First-principles data

ReTlBr$_{6}$ (space group C2/c) by r2SCAN meta-GGA → average on-site plus induced spin moment μ$_{s}$ per Re 1.99 μB